1. gaseous OAc, name: the neutral radical of the acetato ligand: ωB97M-V//ωB97X-D3(BJ) (remark: not checked against measurements) first vertical ionization energy 11.15 eV, IP_ad (cation rearranges during geometry optimization) 7.61 eV, E(neutral) − E(anion) with both at the neutral equilibrium geometry 2.57 eV, first VDE of the corresponding monoanion 3.63 eV